1. Cr2O3 (01-12) surface, no adsorbates, reaction Cr* + ZrCl4(g) → [1 Zr in Cr's place, with 1 Cl adsorbed]* + CrCl3(g) at a top Cr atom (originally bonded to 5 O), 1.32 nm² cell: rev-vdW-DF2//r²SCAN+rVV10 (remark: not checked against measurements) reaction energy of the conversion -0.19 eV